Simulation summary

Q: What does r2SCAN give for one excess La atom in hydrogenated a-SiCN at 21 at.% H (q = 0, ensemble mean over amorphous models, lowest-energy site in each) (remark: this method missed its lab check; the glass is a bond-switching model; the guest binds to a flaw of the glass in some cells)?
A: The distance from La to its nearest atom is 2.30 Å.